HSE06 hybrid DFT gives a substitutional Zr impurity at the Hf site (10-fold site) in HfNiSi (R-3m, #166) (8.33% Zr) (remark: doubtful: the cells may differ in a second way, such as a distortion that only some of them made, so their differences needn't come from the stated change) a computed largest gap near EF of 0.289 eV and a computed electronic gap between occupied and empty levels of 0.289 eV.
r2SCAN+rVV10 predicts that a substitutional Ta impurity at the Co site in L12 CoPt3 (1 in 8) (remark: doubtful) has a net magnetic moment of the simulation cell (spin only) of 21.3 Bohr magnetons.
HSE06 hybrid DFT predicts that YRh2As2 (100) (P4/nmm, #129) (4.2 Å film) has a computed Eg of 0.00 eV.
MACE-MPA-0 (machine-learned potential) predicts that a neutral U vacancy in Ba2CaUO6 (P2_1/c, #14) (40-atom cell, from the pure elements) has an energy of formation of 20.83 eV.
BLYP gives Mg2IrZn2 (C2/c, #15) (remark: doubtful: it includes the strain energy of another functional's geometry) an E_form of -0.35 eV per atom.
DFT (PBEsol) gives PdNi4Cu4 (001) (I4/mmm, #139) (5.3 Å film) a vacuum work function of 4.97 eV.
HSE06 hybrid DFT predicts that a substitutional Al impurity at the Zn site (6-fold site) in SrZn5 (P6/mmm, #191) (1 in 30) has a density of electronic states g(E) within roughly 0.4 eV on either side of the Fermi level of 0.326 states/eV per atom.
DFT (PBEsol) gives Ba2PdO3 (001) (Immm, #71) (13.2 Å film) a density of electronic states g(E) within roughly 0.2 eV on either side of the Fermi level of 0.147 states/eV per atom.
DFT-LDA gives Rh (Fm-3m, #225) a density of electronic states g(E) within roughly 0.4 eV on either side of the Fermi level of 1.429 states/eV per atom.
PET-OMat-S (machine-learned potential) gives Fe substituting for Cu in 3R β-CuCNS (R3m) (1 in 8) a substitution energy E_sub of 0.75 eV.
DFT (PBEsol) predicts that La substituting for Ba in K2BaBiH (P2/m) (1 in 6) has a computed largest gap near EF of 0.320 eV and a computed electronic gap between occupied and empty levels of 0.000 eV.
DFT (PBEsol) gives Ca5Pb3 (P63/mcm) a cell volume per atom of 32.1 Å^3/atom.
HSE06 hybrid DFT predicts that the (10-10) surface of AuCoS2 (R-3m) (4.8 Å film) (remark: doubtful) has a magnetization M of 0.07 μ_B/atom.
r2SCAN meta-GGA predicts that a neutral Sr vacancy in Sr2AuIn6 (P-3, #147) (27-atom cell) has an average displacement of first-nearest-neighbor atoms away from the defect site of -0.031 Å and a maximum change in position of a host atom of 0.281 Å.
MS-PBEl gives neutral interstitial Ta in Ba3Sc2TaO9 (P-3m1, #164) (30-atom cell) a density of electronic states g(E) within roughly 0.4 eV on either side of the Fermi level of 0.116 states/eV per atom.
BEEF-vdW gives a neutral Au vacancy in Sr4AuN2I (R-3m) (32-atom cell) a net magnetic moment of the simulation cell (spin only) of 1.002 Bohr magnetons and a max. atomic spin moment ms of 0.017 Bohr magnetons.
HISS predicts that a substitutional Nb impurity at the Ti site (site 3 of 4) in HfTi4C2N3 (R3m, #160) (1 in 16) has a density of electronic states g(E) within roughly 0.4 eV on either side of the Fermi level of 0.267 states/eV per atom.
DFT (PBEsol) predicts that HfMoO5 (C2/c) (remark: doubtful: it relaxed to a cell whose proportions differ from the given one's by over 8%) has an E_form of -2.56 eV per atom.
SevenNet-0 (machine-learned potential) gives the neutral B interstitial in NaBa2Ta3O9 (P-3m1, #164) (30-atom cell, from the pure elements) an energy of formation of 2.83 eV.
r2SCAN+D3(BJ)-ATM predicts that cubic Ti2C has a density of electronic states g(E) within roughly 0.4 eV on either side of the Fermi level of 0.497 states/eV per atom.
HSE06 hybrid DFT gives a (110) film of CaMgY2 (about 8 Å thick (on the ordered crystal's own axes), with Sr for the outermost Ca) a computed Eg of 0.00 eV.
DFT (PBEsol) predicts that the (110) surface of AgAsO3 (C2/m) (4.1 Å film) has an electron affinity χ of 4.70 eV.
PET-OMat-S (machine-learned potential) predicts that a substitutional Si impurity at the Al site (site 1 of 2) in Ga3Al2BAs6 (P3m1, #156) (1 in 6) has a substitution energy E_sub of 1.25 eV.
AM05 gives ZrNbN2 (P6_3mc, #186) a density of electronic states g(E) within roughly 0.4 eV on either side of the Fermi level of 0.396 states/eV per atom.